isolated neutral Fe–Zr diatomic system, lowest electronic state found, relative to the separate atoms
functional: scalar-relativistic r²SCAN
remark: not checked against measurements; r2SCAN's free Zr atom has a configuration that isn't the lowest in CCSD(T)
pair interaction energy at an interatomic distance of 1.5 Å: 1.367 eV
pair interaction energy at an interatomic distance of 1.6 Å: -1.180 eV
pair interaction energy at an interatomic distance of 1.8 Å: -2.744 eV

F_O in amorphous In-Zn oxide (In:Zn = 1:1), mean over 3 sites with 1 In + 2 Zn around the defect's anion, Fermi level at the conduction band minimum, against ½F2 and ½O2
functional: HSE06
remark: a learned potential made the glass; not checked against measurements; some sites trap no further electrons
defect formation energy, q = +1: -1.16 eV

H_i in amorphous InGaZnO4 generated with a cooling rate of 270 K/ps, 168-atom sample no. 2
functional: HSE06 + transition-state theory with r²SCAN prefactors
remark: a learned potential made the glass; the activation energy is too high, to judge by measurements
log10(D [cm²/s]) (q = +1, T = 100 °C): -21.7
log10(D [cm²/s]) (q = +1, T = 200 °C): -17.3
log10(D [cm²/s]) (q = +1, T = 300 °C): -14.5
log10(D [cm²/s]) (q = +1, T = 400 °C): -12.5

Ir6 cluster on Co(0001), lowest form found, unreacted with the surface
functional: RPBE
remark: the same calculation in r2SCAN+rVV10 missed its lab check; a larger cell may hold a lower, longer shape
binding energy per atom relative to isolated adatoms (positive = bound): 0.69 eV
excess energy per atom relative to the bulk metal: 0.86 eV
cohesive energy per atom of the adsorbed cluster, including its bonding to the surface, vs. free atoms (positive = bound): 5.67 eV
binding energy relative to separate adsorbed clusters of 3 and 3 atoms (positive if bound): 2.07 eV

amorphous In-Ga-Zn oxide (In:Ga:Zn = 5:1:3), In atom (bonded to 6 O; 3.46 Å from the defect) at an O vacancy (charge 0; the missing O was bonded to 3 In and 1 Ga; nearest metals In at 2.0 Å, In at 2.1 Å, In at 2.3 Å, Ga at 2.6 Å and In at 3.5 Å)
functional: r²SCAN
remark: such values missed their lab check, which had only other elements; a learned potential made the glass; it may ionize in a larger cell
indium-115 quadrupolar coupling C_Q: -152 MHz
quadrupolar asymmetry parameter ηQ: 0.72

Si_Cu in CuAl2(001) (θ phase, Al-terminated, site depth 3.5 Å)
functional: rev-vdW-DF2
remark: this method missed its lab check on pure metals; run without spin, though it may be magnetic
E_sub (Si replacing Cu, solid Si and Cu as references): 0.98 eV

initially pristine wurtzite ZnO(10-10) with HF adsorbed at 6.0 nm⁻², removal of one surface atom as ZnF2(g), 1.34 nm² cell
functional: RPBE//r²SCAN+rVV10
remark: not checked against measurements; a rebuilt layer, which a real surface needn't reach; an upper bound
energy required for removal at the least strongly held site found, any ligands being taken from the surface: 2.09 eV

AlEt3 adsorbed on TiN(111), with a full layer of NH in the places of the next N, coverage 1.08 per nm², intact
functional: r²SCAN+rVV10
remark: an idealized termination
sum of the net atomic Bader charges over the adsorbate: 0.03 e
adsorption-induced work function change: 1.53 eV

gaseous CuCl(SMe2), name: chloro(dimethyl sulfide)copper
functional: binary-encounter-Bethe (BEB) theory on Hartree-Fock orbitals with an ωB97M-V threshold
remark: not checked against measurements; its ionization threshold is unsure; Hartree-Fock's electronic state may differ from DFT's
electron-impact total ionization cross section (TICS) at 10 eV: 0.329 Å²
electron-impact total ionization cross section (TICS) at 12 eV: 1.13 Å²
electron-impact total ionization cross section (TICS) at 15 eV: 2.53 Å²
electron-impact total ionization cross section (TICS) at 20 eV: 5.25 Å²
electron-impact total ionization cross section (TICS) at 30 eV: 9.54 Å²
electron-impact total ionization cross section (TICS) at 50 eV: 13.5 Å²

Lu3Ni2Ge3 (Cmcm), r2SCAN structure, axes a < b < c
functional: r²SCAN + SOC + Boltzmann transport with a constant relaxation time
remark: the same calculation in r2SCAN missed its lab check on Hall coefficients for a constant mean free path; so anisotropic that a polycrystal's value can lie far from the mean
ordinary RH (B ∥ a, B → 0, 295 K): -6.11 ×10⁻¹⁰ m³/C
ordinary RH (B ∥ b, B → 0, 295 K): 6.00 ×10⁻¹⁰ m³/C
ordinary Hall coefficient R0 in the low-field limit (T = 295 K, H ∥ c, negative for electrons): 11.8 ×10⁻¹⁰ m³/C
ordinary ⟨RH⟩ (295 K, B → 0, orientation average): 3.91 ×10⁻¹⁰ m³/C

amorphous In-Ga oxide (In:Ga = 1:2), Ga atom (bonded to 4 O; to 5 O without the defect; 3.67 Å from the defect) at an O vacancy holding two H (charge +2; as one H on metal and a hydroxyl; the missing O was bonded to 4 Ga; nearest metals Ga at 1.8 Å, Ga at 2.0 Å, Ga at 2.2 Å, Ga at 2.2 Å and Ga at 3.3 Å)
functional: HSE06 on r²SCAN geometries
remark: such values missed their lab check; a learned potential made the glass
C_Q(⁷¹Ga): -11.8 MHz

2×1-reconstructed Si(100) slab with both atoms of every dimer singly F-terminated, Cl atom (in Cl2HSi; bonded to Si; one of 2 alike) of reacted SiHCl3 (split into Cl2FHSi (with F from the slab, with no bond to the surface) and Cl (on Si)), coverage 0.85 per nm²
functional: PBEsol ΔSCF on r²SCAN+rVV10 geometries
remark: its lab check passed, but had no case like this; other products may be lower
BE(Cl 2p3/2) relative to E_vac of the surface prior to adsorption (single-line experimental calibration): 205.84 eV